Calculated properties

avogadrite (potassium tetrafluoroborate) [Pnma], (100) face, 13.0 Å thick film by DFT-LDA -> calculated minimum direct energy gap 7.180 eV
Ti4C2GeSn [P-6m2], (11-20) surface, 6.2 Å film by vdW-DF -> density of states within about 0.2 eV of the Fermi energy 0.772 states/eV per atom
YAlC [Cmcm], (110) face, 9.7 Å thick film by DFT (PBEsol) -> density of states within about 0.2 eV of the Fermi energy 0.528 states/eV per atom
Pt2AuGa2 [P4/mbm], (100) face, 11.1 Å thick film by DFT (PBEsol) -> surface energy 1.5 J/m^2
In2PAs [Cm], (010) face, 4.2 Å thick film by hybrid DFT (HSE06) -> ionization energy 5.7 eV
Zr12AgAl3 [P4/mmm], neutral antisite silver on the zirconium sublattice (site 2 of 5), 32-atom simulation cell, with respect to the elemental phases by DFT (r2SCAN) -> ΔEf 0.5 eV
NaIrS2 [P-3m1], (11-20) face, 7.3 Å thick film by DFT (r2SCAN) -> calculated energy band gap 0.5 eV
PbMn2Br6 [C2/m], sheet, 1 layer by DFT-LDA -> average electron effective mass 1.33 m₀
Ti2Sn3SSe9 [P1], neutral antisite sulfur on the selenium sublattice (site 8 of 9), 30-atom simulation cell, with respect to the elemental phases by rVV10 -> ΔEf -0.4 eV
BaNiO3 (barium nickelate) [P6_3mc], tungsten dopant on a nickel site, 1 of 6 replaced by PBEsol+DMFT -> highest long-lived on-site d-electron moment in the paramagnetic (PM) phase 1.754 Bohr magnetons, max. d-shell μ_inst 1.844 Bohr magnetons
ZrTiN2 [P3m1], carbon dopant on a nitrogen site (site 2 of 6), 16.7% C doping by rSCAN -> density of states within about 0.4 eV of the Fermi energy 0.335 states/eV per atom
CuIn6Bi [P4/mmm] by GAM -> density of states within about 0.4 eV of the Fermi energy 0.445 states/eV per atom
Al8N7P [Cm] by DD-r²SCANH -> calculated maximum gap around the Fermi energy 2.131 eV, calculated occupied-unoccupied gap 2.131 eV
B2 TiRu [Pm-3m] by optB88-vdW -> density of states within about 0.4 eV of the Fermi energy 0.327 states/eV per atom
MgHf2C [R3m] by DFT (r2SCAN) -> density of states within about 0.4 eV of the Fermi energy 0.575 states/eV per atom
Cs2RbMnO4 [Imm2] by hybrid DFT (HSE06) -> ΔHf -1.5 eV/atom